Formula, Method, Remark, Thermochemical threshold Eth(0 K) [eV]
gas-phase dissociative ionization e⁻ + TiCl3(NHtBu) → TiCl3⁺ + NHtBu + 2 e⁻, B2GP-PLYP-D3(BJ)//ωB97X-D3(BJ), not checked against measurements, 12.37